Calculated properties

[HSE06-D3(BJ)//r2SCAN+rVV10] a-HfO2 slab with 6.7 surface OH per nm², reaction O-H* + Hf(OtBu)4 → O-Hf(OtBu)3* + tBuOH (Hf(OtBu)4 = tetrakis(tert-butoxo)hafnium) at a full inhibitor layer of (dimethylamino)trimethylsilane (bound by SiMe3(NMe2) + H* → SiC3H9* + C2H7N; 2.5 per nm²), 1.19 nm² supercell (remark: not checked against measurements; a surface atom is drawn up, over an unknown barrier; an unconfirmed saddle; crowded by its periodic images; one patch of a glass that a learned potential made; the top may be a constrained point on the way into the layer): ΔE‡ (from the adsorbed state) = 1.63 eV
[transition-state theory on rev-vdW-DF2//r2SCAN+rVV10] hydroxyl-covered wurtzite ZnO(0001) (bridging OH coverage 5.6 nm⁻²), tricarbonyl(trimethylenemethane)ruthenium adsorbed on a full inhibitor layer of (dimethylamino)trimethylsilane (bound by SiMe3(NMe2) + H* → SiC3H9* + C2H7N; 2.8 per nm²), less one molecule per cell,, 1.44 nm² supercell (remark: not checked against measurements; the polar slab has an unscreened field; with estimated vibrations): Arrhenius activation energy of molecular desorption at 250 °C = 0.55 eV, base-10 logarithm of the rate constant for desorption of the intact molecule in s⁻¹ at 150 °C = 11.0, base-10 logarithm of the rate constant for desorption of the intact molecule in s⁻¹ at 250 °C = 12.2, base-10 logarithm of the rate constant for desorption of the intact molecule in s⁻¹ at 350 °C = 13.1
[transition-state theory on rev-vdW-DF2//r2SCAN+rVV10] bare Ru(0001) surface, reaction Ru(tmm)(CO)3 → Ru(tmm)(CO)3* (between the inhibitors; Ru(tmm)(CO)3 = tricarbonyl(trimethylenemethane)ruthenium) at a full inhibitor layer of acetone (bound by acetone → C3H5O* + ½ H2; 4.4 per nm²), less one molecule per cell,, cell footprint 1.57 nm², gas pressure set to 10 Pa (remark: not checked against measurements; a lower path may exist; from a constrained structure, not a true saddle; the inhibitors move aside, over an unknown barrier; the top may be a constrained point on the way into the layer; with estimated vibrations): log10 of the site-normalized net reaction rate in s⁻¹ at 150 °C, with competing channels neglected = -3.6, log10 of the site-normalized net reaction rate in s⁻¹ at 250 °C, with competing channels neglected = -3.1, log10 of the site-normalized net reaction rate in s⁻¹ at 350 °C, with competing channels neglected = -2.7
[rev-vdW-DF2//r2SCAN+rVV10] bare W(110), bis(acetylacetonato)dioxomolybdenum adsorbed on a full inhibitor layer of acetic acid (bound by AcOH → C2H3O2* + ½ H2; 7.4 per nm²), 1.48 nm² cell (remark: not checked against measurements): molecular E_ads, negative for exothermic adsorption = -0.70 eV
[transition-state theory on rev-vdW-DF2//r2SCAN+rVV10] bare Co(0001) surface, reaction Ru(tmm)(CO)3 → Ru(tmm)(CO)2* + CO* (Ru(tmm)(CO)3 = tricarbonyl(trimethylenemethane)ruthenium) at a full inhibitor layer of 3-hexyne (bound by hexyne → C6H9* + ½ H2; 3.4 per nm²), cell footprint 1.47 nm², gas pressure set to 10 Pa (remark: not checked against measurements; from a constrained structure, not a true saddle; the top is only an upper limit; the top may be a constrained point on the way into the layer; with estimated vibrations): log10 of the site-normalized net reaction rate in s⁻¹ at 150 °C, with competing channels neglected = -25.8, log10 of the site-normalized net reaction rate in s⁻¹ at 250 °C, with competing channels neglected = -21.1, log10 of the site-normalized net reaction rate in s⁻¹ at 350 °C, with competing channels neglected = -17.9
[transition-state theory on rev-vdW-DF2//r2SCAN+rVV10] a-Al2O3 slab with 7.2 surface OH per nm², reaction O-H* + MoCl5 → O-MoCl4* + HCl at a full inhibitor layer of octylphosphonic acid (bound by OctPO3H2 → OctPO3H2*; 4.5 per nm²), cell footprint 1.11 nm², gas pressure set to 10 Pa (remark: not checked against measurements; from a constrained structure, not a true saddle; one patch of a glass that a learned potential made; the final products' energy is unknown; the reference layer relaxed to a lower form; the slab has a lower form; with estimated vibrations): log10 of the site-normalized net reaction rate in s⁻¹ at 250 °C, with competing channels neglected = -49.5, log10 of the site-normalized net reaction rate in s⁻¹ at 400 °C, with competing channels neglected = -39.0, log10 of the site-normalized net reaction rate in s⁻¹ at 550 °C, with competing channels neglected = -32.3
[HSE06-D3(BJ)//r2SCAN+rVV10 with a ωB97M-V cluster correction] alpha-cristobalite SiO2(101) with a surface Cl concentration of 4.9 atoms nm⁻², reaction MoCl5 → MoCl4(Cl)* + Cl* (in which the surface's Si-Cl bond parts, with what it took from the surface in brackets), 1.63 nm² supercell (remark: r2SCAN+rVV10 missed its lab check on barriers): E_TS − E(separated reactants) = 0.95 eV
[optB88-vdW//r2SCAN+rVV10] bare Cu(111) surface, reaction HfCp2Me2 → Hf(C5H5)2Me* + Me* (HfCp2Me2 = bis(cyclopentadienyl)dimethylhafnium), 0.88 nm² supercell (remark: r2SCAN+rVV10 missed its lab check on barriers; an approximate top, which may be no true saddle; an unconfirmed saddle): ΔE‡ (from the adsorbed state) = 0.78 eV, E_TS − E(separated reactants) = -0.09 eV
[transition-state theory on r2SCAN+rVV10] wurtzite CoO(0001) with 5.7 bridging OH per nm² (a model of cobalt's native oxide), reaction C4H12NOSi* + H* → C4H13NOSi at a full inhibitor layer of bis(dimethylamino)dimethylsilane (bound by SiMe2(NMe2)2 + H* → SiC4H12N* + C2H7N; 2.8 per nm²), 1.40 nm² cell (remark: this method missed its lab check on layers' densities and losses; the saddle may be that of another motion): Arrhenius activation energy of the forward reaction at 250 °C = 1.82 eV, base-10 logarithm of the forward frequency factor in s⁻¹ at 250 °C = 13.9, log10 of the forward rate constant in s⁻¹ at 250 °C = -3.6, log10 of the reverse rate constant in s⁻¹ at 250 °C = 10.5
[transition-state theory on r2SCAN+rVV10] bare TiN(100), reaction Mo(CO)6 → Mo(CO)5* + CO* at a full inhibitor layer of butanal (bound by butanal → C4H7O* + ½ H2; 5.6 per nm²), less one molecule per cell,, 1.78 nm² cell, gas at 10 Pa (remark: not checked against measurements; other bonds change too; the inhibitors move aside, over an unknown barrier; with estimated vibrations): log10 of the forward prefactor in s⁻¹ at 250 °C, with the adsorbed state as the initial state = 10.6, log10 of the rate constant from the adsorbed state in s⁻¹ at 250 °C = -6.0
[transition-state theory on rev-vdW-DF2//r2SCAN+rVV10] CoSi2(111) terminating in a Si-Co-Si sandwich layer, without adsorbates, reaction [C4H9S]* + MoCl5 → Cl* + [C4H9S]MoCl4 at a full inhibitor layer of butanethiol (bound by BuSH → C4H9S* + H*; 3.6 per nm²), cell footprint 1.10 nm², gas pressure set to 10 Pa (remark: not checked against measurements; each molecule is taken to wait as the bound ion; the adsorbed precursor is ionized, so this holds only at about one per cell; with estimated vibrations): Arrhenius parameter E_a for the rate constant from the adsorbed state at 400 °C = 1.90 eV, log10 of the rate constant from the adsorbed state in s⁻¹ at 400 °C = -3.0
[r2SCAN+rVV10] amorphous MoO3 with 4.1 OH per nm² (a model of molybdenum's native oxide), reaction O-[C4H12NSi]* + MoCl5 → O-MoCl4* + [C4H12NSi]Cl at a full inhibitor layer of bis(dimethylamino)dimethylsilane (bound by SiMe2(NMe2)2 + H* → SiC4H12N* + C2H7N; 2.0 per nm²), less one molecule per cell,, 1.46 nm² cell (remark: an unconfirmed saddle; one patch of a glass that a learned potential made): Bader charge of the reacting O atom at the transition state = -1.22 e, Bader charge of the reacting Si atom at the transition state = 2.99 e, Bader charge of the reacting Mo atom at the transition state = 2.21 e, Bader charge of the reacting Cl atom at the transition state = -0.67 e